Calculated properties

| Crystal | Symmetry | System | observed | Theory | Result |
|---|---|---|---|---|---|
| SiO2 | P6222, #180 | under an applied pressure of 4 GPa | SiO2 (phase not stated) at ambient pressure: band gap 9.0 eV (indirect) | PBE0@PBE | theoretical energy band gap 8.39 eV |
| MnRh2O4 | Fd-3m | - | - | PW91 | theoretical minimum direct band gap 0.805 eV |